Simulation summary

With r2SCAN, we obtain for Hf2Ni9Sn (P4/mmm) a σ_abs/V for a small spherical nanoparticle in water at λ = 400–700 nm of 12 μm²/μm³ and a σ_abs/V for a small spherical nanoparticle in water at λ = 700–1350 nm of 2.4 μm²/μm³.

With r2SCAN, we obtain for LaAu2Sn2 (P2_1/m) a σ_abs/V for a small spherical nanoparticle in water at λ = 400–700 nm of 15 μm²/μm³ and a σ_abs/V for a small spherical nanoparticle in water at λ = 700–1350 nm of 5.6 μm²/μm³.

With r2SCAN, we obtain for Ti3Rh2Pd2 (C2/m) a σ_abs/V for a small spherical nanoparticle in water at λ = 400–700 nm of 9.0 μm²/μm³ and a σ_abs/V for a small spherical nanoparticle in water at λ = 700–1350 nm of 4.3 μm²/μm³.

With r2SCAN, we obtain for Ag4AuSn (Amm2) a σ_abs/V for a small spherical nanoparticle in water at λ = 400–700 nm of 20 μm²/μm³ and a σ_abs/V for a small spherical nanoparticle in water at λ = 700–1350 nm of 2.3 μm²/μm³.

With r2SCAN, we obtain for Hf4RhGa (I422) a σ_abs/V for a small spherical nanoparticle in water at λ = 400–700 nm of 17 μm²/μm³ and a σ_abs/V for a small spherical nanoparticle in water at λ = 700–1350 nm of 3.8 μm²/μm³.

Calculations on Sc5CdZn4 (P4/mmm) with r2SCAN yield a σ_abs/V for a small spherical nanoparticle in water at λ = 400–700 nm of 18 μm²/μm³ and a σ_abs/V for a small spherical nanoparticle in water at λ = 700–1350 nm of 6.8 μm²/μm³.

With r2SCAN, we obtain for Nb4ZnC2Sb (P-6m2) a σ_abs/V for a small spherical nanoparticle in water at λ = 400–700 nm of 13 μm²/μm³ and a σ_abs/V for a small spherical nanoparticle in water at λ = 700–1350 nm of 4.2 μm²/μm³.

Calculations on Zr2Ti3Ir (P6_3/mmc) with r2SCAN yield a σ_abs/V for a small spherical nanoparticle in water at λ = 400–700 nm of 15 μm²/μm³ and a σ_abs/V for a small spherical nanoparticle in water at λ = 700–1350 nm of 3.6 μm²/μm³.

With r2SCAN, we obtain for ScHfCo2 (Fm-3m) a σ_abs/V for a small spherical nanoparticle in water at λ = 400–700 nm of 10 μm²/μm³ and a σ_abs/V for a small spherical nanoparticle in water at λ = 700–1350 nm of 8.1 μm²/μm³.

With r2SCAN, we obtain for La2Ni4Sn3Ge (P-4m2) a σ_abs/V for a small spherical nanoparticle in water at λ = 400–700 nm of 20 μm²/μm³ and a σ_abs/V for a small spherical nanoparticle in water at λ = 700–1350 nm of 8.1 μm²/μm³.

Calculations on Nb3O (R-3c) with r2SCAN yield a σ_abs/V for a small spherical nanoparticle in water at λ = 400–700 nm of 10 μm²/μm³ and a σ_abs/V for a small spherical nanoparticle in water at λ = 700–1350 nm of 4.3 μm²/μm³.

With r2SCAN, we obtain for CaRh2Al2 (P4/mbm) a σ_abs/V for a small spherical nanoparticle in water at λ = 400–700 nm of 18 μm²/μm³ and a σ_abs/V for a small spherical nanoparticle in water at λ = 700–1350 nm of 6.9 μm²/μm³.

With r2SCAN, we obtain for Cs4NaAu3 (Pmm2) a σ_abs/V for a small spherical nanoparticle in water at λ = 400–700 nm of 21 μm²/μm³ and a σ_abs/V for a small spherical nanoparticle in water at λ = 700–1350 nm of 11 μm²/μm³.

Calculations on La2Al3Ge (R-3m) with r2SCAN yield a σ_abs/V for a small spherical nanoparticle in water at λ = 400–700 nm of 12 μm²/μm³ and a σ_abs/V for a small spherical nanoparticle in water at λ = 700–1350 nm of 3.8 μm²/μm³.

With r2SCAN, we obtain for CaPdCuAs2 (I-4m2) a σ_abs/V for a small spherical nanoparticle in water at λ = 400–700 nm of 16 μm²/μm³ and a σ_abs/V for a small spherical nanoparticle in water at λ = 700–1350 nm of 8.6 μm²/μm³.

With r2SCAN, we obtain for Sc3PtAu2 (P4/mmm) a σ_abs/V for a small spherical nanoparticle in water at λ = 400–700 nm of 29 μm²/μm³ and a σ_abs/V for a small spherical nanoparticle in water at λ = 700–1350 nm of 6.7 μm²/μm³.

Calculations on SrIr2CuGa4 (R-3m) with r2SCAN yield a σ_abs/V for a small spherical nanoparticle in water at λ = 400–700 nm of 23 μm²/μm³ and a σ_abs/V for a small spherical nanoparticle in water at λ = 700–1350 nm of 4.9 μm²/μm³.

Calculations on La2PtSi3 (Fmmm) with r2SCAN yield a σ_abs/V for a small spherical nanoparticle in water at λ = 400–700 nm of 13 μm²/μm³ and a σ_abs/V for a small spherical nanoparticle in water at λ = 700–1350 nm of 5.7 μm²/μm³.

Calculations on Mg2IrSi (P6_3/mmc) with r2SCAN yield a σ_abs/V for a small spherical nanoparticle in water at λ = 400–700 nm of 16 μm²/μm³ and a σ_abs/V for a small spherical nanoparticle in water at λ = 700–1350 nm of 4.8 μm²/μm³.

With r2SCAN, we obtain for Mg4CuAu2 (R-3m) a σ_abs/V for a small spherical nanoparticle in water at λ = 400–700 nm of 16 μm²/μm³ and a σ_abs/V for a small spherical nanoparticle in water at λ = 700–1350 nm of 2.5 μm²/μm³.

Calculations on Au2InSn (Pmmn) with r2SCAN yield a σ_abs/V for a small spherical nanoparticle in water at λ = 400–700 nm of 10 μm²/μm³ and a σ_abs/V for a small spherical nanoparticle in water at λ = 700–1350 nm of 2.7 μm²/μm³.

Calculations on PtZn5 (Cmmm) with r2SCAN yield a σ_abs/V for a small spherical nanoparticle in water at λ = 400–700 nm of 15 μm²/μm³ and a σ_abs/V for a small spherical nanoparticle in water at λ = 700–1350 nm of 3.1 μm²/μm³.

Calculations on AlSnS2 (R-3m) with r2SCAN yield a σ_abs/V for a small spherical nanoparticle in water at λ = 400–700 nm of 29 μm²/μm³ and a σ_abs/V for a small spherical nanoparticle in water at λ = 700–1350 nm of 10 μm²/μm³.

With r2SCAN, we obtain for CoIr3 (Pm-3m) a σ_abs/V for a small spherical nanoparticle in water at λ = 400–700 nm of 7.3 μm²/μm³ and a σ_abs/V for a small spherical nanoparticle in water at λ = 700–1350 nm of 1.7 μm²/μm³.